Simulation summary

- dissociation of adsorbed CH₂CHCH into adsorbed CH₂CCH and H on the Al/Rh-terminated RhAl(110) surface: optB88-vdW//rev-vdW-DF2 (remark: not checked against measurements) reaction energy with each species adsorbed separately -0.33 eV
- amorphous InGaO_x (In/Ga = 1/2), O atom (neighbours Ga at 1.96 Å (which has 4 O), Ga at 2.01 Å (5 O), In at 2.14 Å (6 O), In at 2.48 Å (6 O); 2.43 Å from the defect) at an O vacancy (charge +1; the missing O was bonded to 3 Ga; nearest metals Ga at 1.6 Å, Ga at 1.9 Å, Ga at 2.2 Å, In at 3.2 Å and Ga at 3.7 Å): HSE06 on r2SCAN geometries (remark: not checked against measurements; a learned potential made the glass; this form is never the stable one in HSE06) Fermi contact coupling A_iso of ¹⁷O -57.7 MHz, oxygen-17 principal hyperfine parameter A of smallest magnitude -50.2 MHz, ¹⁷O HFC tensor principal value of intermediate magnitude -50.5 MHz, oxygen-17 principal hyperfine parameter A of largest magnitude -72.5 MHz
- IrAl [Pm3̄m], hydrogen trapped by the aluminum vacancy: RPBE on rescaled r2SCAN geometries (remark: not checked against measurements; the real crystal is probably full of vacancies, unlike this ideal one) log10 of the vacancy-to-host-atom ratio at which half of the hydrogen is trapped at 100 °C -12.6, log10 of the vacancy-to-host-atom ratio at which half of the hydrogen is trapped at 400 °C -7.4, log10 of the vacancy-to-host-atom ratio at which half of the hydrogen is trapped at 800 °C -5.0
- Al₂O₃(0001) (α phase, clean surface), ordered monolayer of the phosphonic acid C4H11O3P (R-PO(OH)2 → RPO3H* + H*, R = butyl, H* on a surface anion), areal density 5.11 nm⁻², 1-molecule supercell: BEEF-vdW on rev-vdW-DF2 geometries (remark: this kind of calculation missed its lab check; such changes were mostly too negative; protons moved, so the layer isn't quite the equation's product; includes a rearrangement of the surface) coating-induced vacuum level shift without band bending -0.03 eV
- Sr-doped, O-deficient tetragonal Hf₀.₅Zr₀.₅O₂ (P42/nmc) with Sr on 6.25% of cation sites and compensating vacancies on 3.12% of O sites, stress-free, Hf₁₅Zr₁₅Sr₂O₆₂ SQS supercell, one configuration: HSE06 (remark: not checked against measurements; the tetragonal cell is distorted, and is tetragonal only on average) smallest pseudocubic lattice constant 5.112 Å, bpc (apc ≤ bpc ≤ cpc) 5.124 Å, longest pseudocubic lattice constant 5.178 Å
- amorphous SiOCN (hydrogen content 11 at.%, cell composition Si₄₀O₄₀N₁₈C₁₀H₁₄), reaction Si-N + NH3 → Si-NH2 + H-N of one molecule with one Si-N bond, at one 1.73 Å bond picked as typical, with the attacked Si bonded to 2 O, 1 N and 1 C, and the leaving N to 3 Si at angles of 116° and 118° to the bond, with the molecule beside it, before it reacts: r2SCAN+rVV10 (remark: the glass is a bond-switching model) atoms-in-molecules (AIM) charge on the Si undergoing attack 3.09 e, Bader charge on the leaving N atom -2.32 e, Bader charge on the N atom of the molecule -1.20 e, AIM charge on the hydrogen atom being transferred 0.40 e
- Pd3As [I-4], r2SCAN structure: HSE06 + Boltzmann transport with a constant relaxation time (remark: the same calculation in r2SCAN missed its lab check on Hall coefficients for a constant mean free path; the mean Hall coefficient's sign depends on the scattering that is assumed; so anisotropic that a polycrystal's value can lie far from the mean) ordinary low-field Hall coefficient RH for B ∥ a at 295 K (negative for electrons) -0.103 ×10⁻¹⁰ m³/C, ordinary part of the weak-field Hall coefficient at 295 K for H//c (RH < 0 if electron-like) 0.673 ×10⁻¹⁰ m³/C, orientationally averaged weak-field ordinary Hall coefficient at 295 K 0.156 ×10⁻¹⁰ m³/C
- an O vacancy with added F near the interface of HfO2 on Si(001), 0.3 Å into the amorphous HfO2 from interface 1, the upper (001) face of Si against HfO2: HSE06 (remark: one site in one model; shallow levels aren't counted) defect charge stable across the Si bandgap 1 e
- amorphous Al2O3 between Ru(0001) electrodes, Al atom (bonded to 5 O at 1.80 to 1.91 Å; 3.9 Å into the amorphous Al2O3 from the electrode's outer plane) in a stack: PBEsol ΔSCF on r2SCAN geometries (remark: atoms' shifts narrowly missed their lab check; one small model of the interface; the stack has a lower, rebuilt form; the shift's zero is unsure by a few tenths of an eV; the frozen core made Al's shifts 12% off in test molecules) aluminum 2p binding energy minus its average over the amorphous Al₂O₃ region 3 to 5.5 Å away from the metal -0.31 eV, Al 2p BE shift excluding final-state screening, referenced to the mean line of the amorphous Al₂O₃ region 3 to 5.5 Å from the metal -0.24 eV, ΔBE(Al 2p) from final-state screening (vs. a-Al₂O₃ average at 3–5.5 Å from the metal) -0.07 eV
- the gas-phase dissociative electron attachment e⁻ + IrCl4 → IrCl3⁻ + Cl: ωB97M-V//ωB97X-D3(BJ) (remark: not checked against measurements; a ground state's spin is unsure) thermodynamic energy threshold E_thr at 0 K -1.47 eV
- atomic O adsorbed on bare Ti(0001), coverage 0.84 per nm²: rev-vdW-DF2 (remark: the program warned about an electronic state) minimum O-Ti distance between adsorbate O and surface Ti 1.93 Å
- Cr-doped, O-deficient tetragonal ZrO₂ (P42/nmc) with Cr on 12.5% of cation sites and compensating vacancies on 3.12% of O sites, stress-free, Zr₂₈Cr₄O₆₂ SQS supercell, one configuration: HSE06 (remark: the same calculation in r2SCAN+rVV10 missed its lab check; the tetragonal cell is distorted, and is tetragonal only on average) mean static k value at fixed strain 25.5, lowest principal low-frequency permittivity at constant strain, electronic plus ionic 23.6, intermediate principal value of the clamped static dielectric tensor 25.6, ε_max^S (static, largest principal value) 27.3
- an O vacancy near the interface of SiO2 on Si(111), 1.0 Å into the amorphous SiO2 from interface 2, at a site bonded to 2 Si: TASK (remark: one site in one model; one charge is only metastable; the same calculation in HSE06 missed its lab check) (+1/0) charge transition level above the Si VBM -2.75 eV
- initially clean diamond(100)-(2×1) with symmetric dimers after adsorption of 2.0 F atoms per nm², removal of one surface atom as CF2(g), simulation cell with a 1.01 nm² cross-section parallel to the surface: HSE06//r2SCAN+rVV10 (remark: not checked against measurements; an upper bound; r2SCAN+rVV10's magnetism here may be an artefact) lowest-energy removal cost among the sites examined, any ligands taken off the surface 8.44 eV
- F⁻ attack on a SiF₃-OSi(OSiH₃)₃ cluster representing SiO₂ with Si–O bond rupture in aqueous medium, extra explicit waters: 3, etchant: 1 M, mechanism: associative: ωB97M-V/SMD//B3LYP-D4 (remark: this method missed its lab check; no saddle was found, so a constrained structure stands in for it) electronic energy ΔE of the first TS (formation of the silicon-fluorine bond) with the isolated reactants as zero -40.2 kJ/mol
- quartz (silicon dioxide) [P3₂21], O self-interstitial adjacent to Ge incorporated on the Si sublattice, charge -2, atom: O with 1 Si at 1.67 Å and 1 Ge at 1.86 Å, part of the defect: PBEsol ΔSCF on r2SCAN geometries (remark: such values missed their lab check) O 1s core-level shift relative to the perfect crystal -4.39 eV
- titanium monosilicide [Pnma], Si vacancy: LAK + defect scattering theory (remark: not checked against measurements; only the initial slope, as a whole at.% may add far less) orientationally averaged specific residual resistivity (dilute limit) 138 μΩ cm per at.%
- oxygen ad-atom on a free-standing WSi₂N₄ sheet one layer thick: r2SCAN+rVV10 + SOC (remark: an unsure charge correction; such values missed their lab check) (-/2-) charge transition level above the VBM 1.44 eV, (-/2-) charge transition level below the CBM 0.79 eV, (-1/-2) charge transition level relative to the vacuum level -3.78 eV
- WOF(ads) on W(110): rev-vdW-DF2 shortest bond from adsorbate W to surface W 2.59 Å, nearest surface W distance from adsorbate O 2.01 Å, d(W–F) in the adsorbate 1.89 Å, d(W–O) in the adsorbate 1.84 Å
- Al-adatom-stabilized clean AlN(0001̄)-(2×2) surface, reaction Ga(CH3)3(g) → Ga(CH3)2* + CH3* (dissociative adsorption; Ga(CH3)2 goes to the N rest atom and CH3 to the Al adatom) at an adatom and the nearest rest atom (bare Al and bare N), cell cross-section 1.00 nm² parallel to the surface: r2SCAN+rVV10 (remark: this method missed its lab check on barriers) transition-state energy relative to the adsorbed state 0.13 eV, transition-state energy relative to the separated reactants -2.80 eV, reverse barrier height Eb,rev 0.73 eV
- HZO [Pc], Sr incorporated on the Hf sublattice, polar orthorhombic phase, alternating Hf/Zr (001) layers, charge state -2: r2SCAN (remark: such values missed their lab check) O 1s binding energy shift from the defect-free crystal in the initial-state approximation, for one atom 2.5 Å from the defect centre (highest value of 3 site types at this distance) -0.54 eV, O 1s binding energy shift relative to defect-free bulk in the initial-state approximation (single atom 3.1 Å from the defect centre) -0.20 eV, O 1s binding energy shift relative to defect-free bulk in the initial-state approximation (single atom 3.5 Å from the defect centre) -0.31 eV
- aqueous cleavage of the Si-O bond of Si(CH2SiH3)(OH)2-OSiH3 (a cluster model of a low-k film or a silane's monolayer) by HF2⁻, extra explicit waters: 3, etchant: 1 M, mechanism: associative: ωB97M-V/SMD//B3LYP-D4 (remark: this method missed its lab check) Gibbs free energy change from the separated reactants to the product complex at 25 °C 13.7 kJ/mol
- a-In–Ga–Zn–O with cation ratio In:Ga:Zn = 4:2:3, In atom (bonded to 5 O; to 6 O without the defect; 2.46 Å from the defect) at an O vacancy holding one H (charge +1; as H on metal; the missing O was bonded to 2 In and 2 Ga; nearest metals Ga at 1.8 Å, Ga at 2.1 Å, In at 2.5 Å, In at 2.5 Å and Zn at 3.2 Å): r2SCAN (remark: such values missed their lab check, which had only other elements; a learned potential made the glass) ¹¹⁵In quadrupole coupling C_Q (eQV_zz/h) -128 MHz, quadrupolar asymmetry parameter ηQ 0.56
- clean Si(001)-2×1, strained by +1.5% in its plane, reaction Si2H6(g) → Si2H5* + H* (dissociative adsorption) at the two atoms of one dimer (bare Si and bare Si), 2.44 nm² cell: transition-state theory on r2SCAN+rVV10 (remark: this method missed its lab check on barriers) log10 of the rate constant in s⁻¹ from the adsorbed state at 800 °C 11.0, log10 of the rate constant in s⁻¹ from the adsorbed state at 1000 °C 11.1